Computed values

ilmenite-type MgGeO3 (R-3), +1% uniaxial strain along [0001], other dimensions held by hybrid DFT (HSE06) => m$_e$* 0.35 m0
trigonal Tl$_2$PdF$_6$ (P$\bar{3}$m1, No. 164) by DFT (PBEsol) => m$_e$* 2.74 m0
trigonal CaNaSbCl$_6$ (P312, No. 149) by DFT (PBEsol) => m$_e$* 1.13 m0
cubic RhAgTl$_2$Cl$_6$ (Fm$\bar{3}$m, No. 225) by DFT (PBEsol) => m$_e$* 0.41 m0
tetragonal CdPb$_2$O$_3$ (I4/mmm, No. 139) by hybrid DFT (HSE06) => m$_e$* 0.48 m0
monoclinic Al$_2$SSe$_2$ (Cc, No. 9), +1% axial strain along [001] at fixed cross-section by DFT (r2SCAN) => m$_e$* 0.28 m0
orthorhombic InAl$_4$P$_2$Sb$_3$ (Imm2, No. 44), +1.5% [001] uniaxial strain by DFT (r2SCAN) (remark: doubtful) => m$_e$* 0.40 m0
monoclinic C$_8$H$_{18}$As$_2$O$_4$ (C2/m, No. 12), P = 1 GPa by r2SCAN+D3(BJ) => m$_e$* 3.30 m0
LaOsSbO6 (P312) by optPBE-vdW => m$_e$* 1.27 m0
rhombohedral HfZn$_2$GeO$_6$ (R3, No. 146) by DFT (PBEsol) => m$_e$* 0.31 m0
tetragonal K$_2$TeCl$_4$Br$_2$ (I4/mmm, No. 139) by WC => m$_e$* 0.54 m0
tetragonal Mg$_2$K$_3$F$_7$ (I4/mmm, No. 139), under biaxial strain of -2% in the (001) plane by DFT (r2SCAN) => m$_e$* 0.62 m0
Cu2HPSe4 (P1), on the lattice of Cu2HPS4 by DFT (PBEsol) => m$_e$* 0.64 m0
monoclinic ScAgMgSe$_3$ (Cm, No. 8) by mBEEF => m$_e$* 1.72 m0
Li4Nb4SO7 (Cm), +1.5% biaxial strain in the (001) plane by DFT (r2SCAN) (remark: doubtful) => m$_e$* 2.65 m0
triclinic Sn$_6$H$_{16}$O$_4$P$_2$ (P$\bar{1}$, No. 2), under biaxial strain of +0.75% in the (100) plane by r2SCAN+D3(BJ) => m$_e$* 0.57 m0
monoclinic Cd$_5$MgSe$_3$Te$_3$ (Pm, No. 6) by SCAN => m$_e$* 0.10 m0
monoclinic C$_8$H$_8$Cl$_4$ (P2$_1$/c, No. 14) by rVV10 (remark: doubtful) => m$_e$* 1.57 m0
monoclinic C$_5$H$_5$FBrN (P2$_1$/m, No. 11) by rVV10 (remark: doubtful) => m$_e$* 2.56 m0
orthorhombic Bi$_2$S$_2$Te (Immm, No. 71) by DFT (PBEsol) => m$_e$* 0.15 m0
Ga2Te3 (I41md) by hybrid DFT (HSE06) => m$_e$* 0.34 m0; vs measured: Ga2Te3 (α, cubic, F-43m): electron mass 0.39 m_e
tetragonal ZnCdGeSe$_4$ (I$\bar{4}$, No. 82), under biaxial strain of -1.5% in the (001) plane by PBEsol+D3 => m$_e$* 0.12 m0
trigonal Pb$_2$BaTe$_3$ (P$\bar{3}$m1, No. 164), under biaxial strain of +0.5% in the (0001) plane by DFT (PBEsol) => m$_e$* 0.17 m0
triclinic C$_{16}$H$_{24}$B$_2$P$_2$ (P$\bar{1}$, No. 2), P = 2 GPa by rVV10 => m$_e$* 2.72 m0